Compound & System & Functional & Remark & Result \\
\hline
(101) surface of α-cristobalite SiO₂ with 4.9 Q³ silanols/nm² & band of the N-Si stretch of SiH bonded to two N and O (mixed with the symmetric N-C stretch of CH3 bonded to N; one mode per cell) at the reacting site after the step Hf-O-H* + SiH(NMe2)3 → Hf-O-SiH(NMe2)2* + HNMe2 (earlier: HfCl4 binds at O-H and loses Cl as HCl, then H2O replaces the grafted group's Cl with OH, releasing HCl (three times)), 1.6 nm² cell & DFT-PBEsol & not checked against measurements; the product may have lower forms; rough, from few k-points & IR intensity per cell summed over both in-plane directions 89 km/mol \\
Sb-doped ZnTe (F-43m, 6.25% of Te sites substituted, 1.1×10²¹ cm⁻³) & periodic array of neutral dopants, at the undoped r2SCAN+rVV10 lattice, no spin-orbit coupling & DFT-r2SCAN & the same calculation in HSE06 missed its lab check; the mass is rough, as the band is strongly mixed & optical effective mass of holes m*_opt 0.528 m₀; unscreened plasma energy ħω_p 1.70 eV \\